First-principles data

Task: estimate the r²SCAN result for Cd1 Er1 Ga1 (P-62m, hexagonal).
Answer: erbium 5d occupation number per atom 2.2, centroid of the occupied Er 5d PDOS (E_F = 0) -2.37 eV, cadmium 4d occupation number per atom 9.9, centroid of the occupied Cd 4d PDOS (E_F = 0) -9.51 eV, gallium 4s occupation number per atom 1.3 and centroid of the occupied Ga 4s PDOS (E_F = 0) -6.77 eV

Q: What does r2SCAN+SOC give for strontium hydride fluoride (Pnma, orthorhombic)?
A: The magnitude of the valence-band spin splitting is 0.00 meV, the α (VB spin splitting) is 0.00 eV Å, the magnitude of the conduction-band spin splitting is 0.00 meV and the linear spin-splitting coefficient of the conduction band is 0.00 eV Å.

Task: estimate the r²SCAN result for Ge4 Rh1 (P3121, trigonal).
Answer: R at λ = 450 nm 61 %, R at λ = 550 nm 61 %, R at λ = 633 nm 59 % and R at λ = 650 nm 59 %

Task: estimate the r²SCAN result for Ni5Zn2As (I4/mmm).
Answer: real part of the dielectric function at 633 nm -10 and imaginary relative permittivity (2nk) at 633 nm 18

Q: What does r2SCAN+rVV10 shifted to the HSE06 gap give for C22H30N2O12 (P-1)?
A: The refractive index at 589 nm in a direction 33° from the a axis is 1.51, the RI at 589 nm (32° from the c axis) is 1.84 and the refractive index n at 20° from [010] (λ = 589 nm) is 1.88.

Task: estimate the r2SCAN+rVV10 shifted to the HSE06 gap result for Br6 Hg1 Na2 Zn1 (R32, rhombohedral).
Answer: threshold energy for direct absorption of 1 per micrometer 3.67 eV, calculated absorption onset relative to the band gap 0.01 eV, threshold energy for direct absorption of 10 per micrometer 4.02 eV, optical absorption coefficient for vertical transitions at a wavelength of 589 nm 0.00 per μm and ideal solar cell efficiency η (thickness L = 0.5 μm, direct absorption) 0.6 %

Q: What does r²SCAN give for Al2 Y2 Zn1 (P4/mbm, tetragonal)?
A: The cell volume per atom is 22.2 Å³/atom.

Q: What does r2SCAN+rVV10 give for F1 Se1 Tl3 (P21/m, monoclinic)?
A: The principal component of the electric field gradient at the selenium site is 7.67 ×10²¹ V/m², the EFG asymmetry parameter η at the Se site is 0.22, the principal component of the electric field gradient at the fluorine site is 2.09 ×10²¹ V/m² and the EFG asymmetry parameter η at the F site is 0.78.